1T-SnSe₂, +2.4% biaxial strain parallel to (0001) by revPBE+D3(BJ) → ΔE vs. the undeformed cell 9.164 meV atom⁻¹, average in-plane stress (tensile positive) 2.373 GPa
Cd₄SSeTe₂ (Pm), +3% biaxial strain parallel to (001) by DFT-PBEsol → ΔE vs. the undeformed cell 10.39 meV atom⁻¹, average in-plane stress (tensile positive) 1.879 GPa
cubic LaAlO₃, -4.5% [111] uniaxial strain, lateral dimensions fixed by DFT (LDA) → ΔE vs. the undeformed cell 33.52 meV atom⁻¹, uniaxial stress σ (positive in tension) -23.41 GPa
L1₁-ordered PtCu, +1% biaxial strain parallel to (0001) by PET-OMAD-S (machine-learned potential) → ΔE vs. the undeformed cell 3.057 meV atom⁻¹, average in-plane stress (tensile positive) 3.555 GPa
Zr₃CN₂ (P3̄m1), +0.75% biaxial strain parallel to (112̄0) by PET-OMat-S (machine-learned potential) → ΔE vs. the undeformed cell 1.945 meV atom⁻¹, average in-plane stress (tensile positive) 3.331 GPa
HfNb3N4 (Imm2), +2% biaxial strain in the (100) plane by PET-OMat-S (machine-learned potential) → ΔE vs. the undeformed cell 15.74 meV atom⁻¹, average in-plane stress (tensile positive) 11.00 GPa
wittichenite (Cu₃BiS₃), -3.6% (100) biaxial strain, out-of-plane dimension fixed by PET-OMAD-S+D3(BJ) (machine-learned potential) → ΔE vs. the undeformed cell 20.30 meV atom⁻¹, average in-plane stress (tensile positive) -5.689 GPa
Mg₃ZnO₄ (Cmmm), +2.4% (001) biaxial strain, out-of-plane dimension fixed by rigid-ion Morse (force field) → ΔE vs. the undeformed cell 13.12 meV atom⁻¹, average in-plane stress (tensile positive) 8.765 GPa
RuNi₃CuAl₅ (P4mm), +3.6% shear deformation between [100] and [001] by MACE-MPA-0 (machine-learned potential) → ΔE vs. the undeformed cell 5.216 meV atom⁻¹, shearing stress (τ) 3.684 GPa
Ta₂NbMo₂C₅ (I4/mmm), -1% biaxial strain parallel to (001) by PET-OMat-S (machine-learned potential) → ΔE vs. the undeformed cell 4.970 meV atom⁻¹, average in-plane stress (tensile positive) -7.509 GPa
CdGa₂S₄ (Fd3̄m), under uniaxial strain of +2.4% in the [001] direction by DFT-r2SCAN → ΔE vs. the undeformed cell 1.054 meV atom⁻¹, uniaxial stress σ (positive in tension) 0.741 GPa
Al2AsSb (Cm), -1.6% biaxial strain in the (100) plane by PET-OMat-S (machine-learned potential) → ΔE vs. the undeformed cell 5.841 meV atom⁻¹, average in-plane stress (tensile positive) -2.177 GPa
HfZrN₂ (P4mm), -1% biaxial strain parallel to (001) by PET-MAD-S 1.6 (machine-learned potential) → ΔE vs. the undeformed cell 4.215 meV atom⁻¹, average in-plane stress (tensile positive) -5.830 GPa
GeSi₂ (P3m1), -2.4% biaxial strain parallel to (112̄0) by GFN1-xTB (tight binding) → ΔE vs. the undeformed cell 13.17 meV atom⁻¹, average in-plane stress (tensile positive) -3.851 GPa
Hf3CoPd2Ge3 (Amm2), +0.75% shear strain between [010] and [100] by PET-OMat-S (machine-learned potential) → ΔE vs. the undeformed cell 0.247 meV atom⁻¹, shearing stress (τ) 0.634 GPa
B20 CoSi (P213), +1% biaxial strain in the (001) plane by PET-OMat-S (machine-learned potential) → ΔE vs. the undeformed cell 2.554 meV atom⁻¹, average in-plane stress (tensile positive) 3.709 GPa